DFT results

crystal	space group	method	rms thermal displacement of Y atoms parallel to c at 298 K [Å]	r.m.s. amplitude of thermal vibration of Y transverse to the c-axis at T = 298 K [Å]	rms thermal displacement of Pd atoms parallel to c at 298 K [Å]	r.m.s. amplitude of thermal vibration of Pd transverse to the c-axis at T = 298 K [Å]	rms thermal displacement of O atoms parallel to c at 298 K [Å]	r.m.s. amplitude of thermal vibration of O transverse to the c-axis at T = 298 K [Å]
Y₂Pd₂O₅	#84	r²SCAN	0.075	0.073	0.059	0.065	0.076	0.081